{"formula": "intermetallic ZrTi3Pd12", "sg": "P4/mmm, #123", "xc": "r2SCAN", "field gradient Vzz (Zr) [×10²¹ V/m²]": 0.12, "field gradient's asymmetry (Zr)": 0.00, "quadrupole coupling size (Zr) [MHz]": 0.496, "highest NQR line (Zr) [MHz]": 0.149}
{"formula": "Ba2Pt(OH)8", "sg": "Pbca", "xc": "r2SCAN", "field gradient Vzz (Ba) [×10²¹ V/m²]": 4.55, "field gradient's asymmetry (Ba)": 0.77, "quadrupole coupling size (Ba) [MHz]": 26.0, "highest NQR line (Ba) [MHz]": 14.2}
{"formula": "CaNiPd3O8 (calcium nickel palladium oxide)", "sg": "R-3m, #166", "xc": "r2SCAN+U", "field gradient Vzz (Ca) [×10²¹ V/m²]": -3.78, "field gradient's asymmetry (Ca)": 0.00, "quadrupole coupling size (Ca) [MHz]": 3.73, "highest NQR line (Ca) [MHz]": 0.800, "field gradient Vzz (Ni) [×10²¹ V/m²]": 0.75, "field gradient's asymmetry (Ni)": 0.00}
{"formula": "Zr2RhB6", "sg": "Pbam", "xc": "r2SCAN", "field gradient Vzz (Rh) [×10²¹ V/m²]": 4.22, "field gradient's asymmetry (Rh)": 0.52}
{"formula": "RaSrN4 (radium strontium nitride)", "sg": "C2, #5", "xc": "r2SCAN", "field gradient Vzz (Ra) [×10²¹ V/m²]": 19.3, "field gradient's asymmetry (Ra)": 0.19, "field gradient Vzz (Sr) [×10²¹ V/m²]": 3.30, "field gradient's asymmetry (Sr)": 0.67, "quadrupole coupling size (Sr) [MHz]": 24.4, "highest NQR line (Sr) [MHz]": 3.91}
{"formula": "Cr6CN2", "sg": "P-31m, #162", "xc": "r2SCAN", "field gradient Vzz (N) [×10²¹ V/m²]": -0.88, "field gradient's asymmetry (N)": 0.68, "quadrupole coupling size (N) [MHz]": 0.437, "highest NQR line (N) [MHz]": 0.402}
{"formula": "double perovskite Sr2NiUO6", "xc": "r2SCAN+U", "field gradient Vzz (Sr) [×10²¹ V/m²]": -4.31, "field gradient's asymmetry (Sr)": 0.60, "quadrupole coupling size (Sr) [MHz]": 31.8, "highest NQR line (Sr) [MHz]": 5.14, "field gradient Vzz (Ni) [×10²¹ V/m²]": -0.154, "field gradient's asymmetry (Ni)": 0.96}
{"formula": "Ti4C2BiS", "sg": "P-6m2", "xc": "r2SCAN", "field gradient Vzz (S) [×10²¹ V/m²]": 1.63, "field gradient's asymmetry (S)": 0.00, "quadrupole coupling size (S) [MHz]": 2.73, "highest NQR line (S) [MHz]": 1.37}
{"formula": "Sr3LaCo2O8", "sg": "Cm", "xc": "r2SCAN+U", "field gradient Vzz (La) [×10²¹ V/m²]": -11.7, "field gradient's asymmetry (La)": 0.14, "quadrupole coupling size (La) [MHz]": 58.4, "highest NQR line (La) [MHz]": 12.5}
{"formula": "Y2VIr4Ge3 (yttrium vanadium iridium germanide)", "sg": "P-4m2, #115", "xc": "r2SCAN", "field gradient Vzz (Y) [×10²¹ V/m²]": 2.97, "field gradient's asymmetry (Y)": 0.70, "field gradient Vzz (V) [×10²¹ V/m²]": -1.10, "field gradient's asymmetry (V)": 0.00, "quadrupole coupling size (V) [MHz]": 1.38, "highest NQR line (V) [MHz]": 0.297}
{"formula": "intermetallic Ta6CrPt", "sg": "I4/mmm, #139", "xc": "r2SCAN", "field gradient Vzz (Cr) [×10²¹ V/m²]": -8.47, "field gradient's asymmetry (Cr)": 0.00, "quadrupole coupling size (Cr) [MHz]": 30.7, "highest NQR line (Cr) [MHz]": 15.4}
{"formula": "Ti2Te3Se", "sg": "Pm, #6", "xc": "r2SCAN+rVV10", "field gradient Vzz (Se) [×10²¹ V/m²]": 2.47, "field gradient's asymmetry (Se)": 0.58}
{"formula": "intermetallic Ca3PdAl3", "sg": "C2/m, #12", "xc": "r2SCAN", "field gradient Vzz (Pd) [×10²¹ V/m²]": -5.40, "field gradient's asymmetry (Pd)": 0.28, "quadrupole coupling size (Pd) [MHz]": 86.1, "highest NQR line (Pd) [MHz]": 25.4}
{"formula": "V12CrSn3", "sg": "Pmmm", "xc": "r2SCAN", "field gradient Vzz (Cr) [×10²¹ V/m²]": -0.66, "field gradient's asymmetry (Cr)": 0.90, "quadrupole coupling size (Cr) [MHz]": 2.40, "highest NQR line (Cr) [MHz]": 1.36}
{"formula": "LiTlThS3 (lithium thallium thorium sulfide)", "sg": "Cmcm, #63", "xc": "r2SCAN+rVV10", "field gradient Vzz (Li) [×10²¹ V/m²]": -0.081, "field gradient's asymmetry (Li)": 0.53, "quadrupole coupling size (Li) [MHz]": 0.079, "highest NQR line (Li) [MHz]": 0.041, "field gradient Vzz (Tl) [×10²¹ V/m²]": 3.85, "field gradient's asymmetry (Tl)": 0.35}
{"formula": "intermetallic PrZnGa", "sg": "P63/mmc, #194", "xc": "r2SCAN", "field gradient Vzz (Zn) [×10²¹ V/m²]": 8.22, "field gradient's asymmetry (Zn)": 0.00, "quadrupole coupling size (Zn) [MHz]": 24.3, "highest NQR line (Zn) [MHz]": 7.28, "field gradient Vzz (Ga) [×10²¹ V/m²]": 2.81, "field gradient's asymmetry (Ga)": 0.00}